DFT results

Q: What does PBEsol+D3(BJ) give for MgGa2SeSTe2 in P1?
A: The energy of mixing from MgGa2S2Te2 and MgGa2Se2Te2 in the C2 structure is 0.788 meV/atom.